First-principles data

Ti solute at the fcc Rh Σ5 (001) twist grain boundary, one solute atom per 0.72 nm² by RPBE (remark: the same calculation in r2SCAN missed its lab check) → min E$_{seg}$ vs. substitutional solute in bulk Rh (E$_{seg}$ < 0: segregation favored) -0.14 eV